First-principles data

α-PbO2-type TiO2 with 1 Sb for Ti and 1 N for O in 8 formula units, lowest arrangement found, stress-free; DFT-LDA (remark: the same calculation in r2SCAN+rVV10 missed its lab check; these methods wrongly put other TiO2 phases below rutile; the α-PbO2-type cell's phonons weren't tested); energy difference ΔE relative to the rutile structure -21.7 meV per formula unit
α-PbO₂-structured TiO₂ with 1 Sc_Ti and 1 Ta_Ti substitutions in 16 formula units, lowest arrangement found, stress-free; HSE06 on r2SCAN+rVV10 geometries (remark: the same calculation in r2SCAN+rVV10 missed its lab check; these methods wrongly put other TiO2 phases below rutile; the α-PbO2-type cell's phonons weren't tested); energy difference ΔE relative to the rutile structure -12.5 meV per formula unit